Task: estimate the SCAN result for LaGe4C4 (space group P-6m2).
Answer: density of states within about 0.2 eV of the Fermi energy 0.366 states/eV per atom

Task: estimate the vdW-DF-cx result for Pt$_{5}$PdZn$_{4}$ (space group #123).
Answer: density of states within about 0.2 eV of the Fermi energy 0.421 states/eV per atom

Task: estimate the DFT (r2SCAN) result for HfSe$_{3}$ (space group #11) (-3% equibiaxial strain in (001)).
Answer: density of states within about 0.2 eV of the Fermi energy 0.086 states/eV per atom

Task: estimate the DFT (r2SCAN) result for SrWPO$_{2}$ (space group #123) (at a pressure of 4 GPa).
Answer: density of states within about 0.2 eV of the Fermi energy 0.247 states/eV per atom

Task: estimate the MS-B86bl result for ordered Zr$_{0.5}$Ti$_{1.5}$CoPb (space group #6).
Answer: density of states within about 0.2 eV of the Fermi energy 0.786 states/eV per atom

Task: estimate the r²SCAN+rVV10 result for Nb$_{6}$FeSb$_{2}$ (space group #189) (using the Zr$_{6}$FeSb$_{2}$ cell parameters).
Answer: density of states within about 0.2 eV of the Fermi energy 0.827 states/eV per atom

Q: What does DFT (r2SCAN) give for FeCo$_{8}$ (space group #139) (uniaxial [100] strain of +0.8%)?
A: The density of states within about 0.2 eV of the Fermi energy is 0.688 states/eV per atom, the spin polarization near the Fermi level is -64.35 % and the maximum local spin moment is 2.817 Bohr magnetons.

Q: What does DFT (r2SCAN) give for CaLa$_{2}$CoBi (space group #74) (-1% equibiaxial strain in (001))?
A: The density of states within about 0.2 eV of the Fermi energy is 0.579 states/eV per atom, the energy relative to the unstrained structure is 1.949 meV/atom and the mean in-plane normal stress in the tension-positive convention is -1.068 GPa.